- CdZn6Te7 (R3m), neutral Zn vacancy (site 1 of 6), 42-atom supercell, referenced to the pure elements: LDA (remark: doubtful: it includes the strain energy of another functional's geometry) defect formation enthalpy ΔH_f 2.2 eV
- In3AlAs2Sb2 (Fmm2), neutral As vacancy, 32-atom supercell: HSE06 computed largest eigenvalue gap in the neighborhood of the Fermi level 0.230 eV, computed E_gap (HOMO-LUMO) 0.000 eV
- Zr4Co7Ge6 (Im-3m), neutral Co antisite on the Zr site, 34-atom supercell: r²SCAN average outward movement of the atoms coordinating the defect site -0.083 Å, displacement d_max of the most displaced host atom 0.140 Å
- Mg6LaCu2 (P4/mmm), neutral Mg antisite on the La site, 72-atom supercell: r2SCAN+D3(BJ)-ATM DOS within ~0.4 eV of E_F 0.486 states/eV per atom
- Mo4N3 (Imm2), O dopant on a N site (site 2 of 2), dopant: O, 16.7%: r2SCAN+D3(BJ) DOS within ~0.4 eV of E_F 0.408 states/eV per atom
- TaNbW2Se8 (P3m1), neutral W vacancy (site 1 of 2), 36-atom supercell: HSE06 DOS within ~0.4 eV of E_F 0.484 states/eV per atom
- SnSi6C2Ge5 (P1), As substituting for Ge (site 1 of 5), 1 in 10: MACE-MPA-0 (machine-learned potential) (remark: doubtful: it relaxed to a cell whose proportions differ from the given one's by over 8%) substitutional energy -0.1 eV
- Ti3V (Cmcm): r²SCAN mean atomic volume 16 Å3/atom
- Sc3GeTe2 (001) (Fddd), 18.0 Å slab: r2SCAN+SOC computed band gap 0.0 eV
- Al8C3N4 (R-3m), H dopant on a N site (site 2 of 2), 1 out of 12: r2SCAN+D4 substitutional energy 5.3 eV
- L12 PtNi3 (Pm-3m): r²SCAN DOS within ~0.2 eV of E_F 1.226 states/eV per atom, Fermi velocity averaged over the Fermi surface 2.991 10⁵ m/s, spin polarization ratio near the Fermi energy -74.62 %, largest local magnetic moment (spin contribution) 0.879 μB
- V4Cr5 (110) (I4/mmm), 6.1 Å slab: HSE06 (remark: doubtful: it includes the strain energy of another functional's geometry) surface energy 3.3 J/m2
- Sc4BiSe2 (P21/m): optB88-vdW DOS within ~0.4 eV of E_F 0.696 states/eV per atom
- GdV2O4 (I41/amd), Ta dopant on a Gd site, 1 out of 4: r²SCAN (remark: not the ground state; doubtful: it includes the strain energy of another functional's geometry) substitutional energy 5.4 eV
- Pt3Ni5 (Cmmm), Co dopant on a Pt site (next to 8 Ni and 4 Pt), 1 out of 12: r²SCAN substitutional energy 0.0 eV
- Cd4Zn4Te3S5 (Cm): PET-MAD-S 1.6+D3(BJ) (machine-learned potential) mean atomic volume 25 Å3/atom